First-principles data

We ran HSE06 on r²SCAN+rVV10 geometries on a free-standing (100)-cut slab of Pbca TiO₂ (brookite) containing 6 layers of metal atoms (top and bottom surfaces each with 1 NH₃ added per 28 Å², Miller indices of the 9.2 × 5.4 × 5.1 Å cell) (remark: not checked against measurements; these methods wrongly put other TiO2 phases below rutile) and found that its energy relative to the bulk rutile (P42/mnm) phase and free NH3 at 0 K is 40.6 meV per cation and its energy of the crystal that it was cut from relative to the bulk rutile (P42/mnm) phase is -41.7 meV per cation.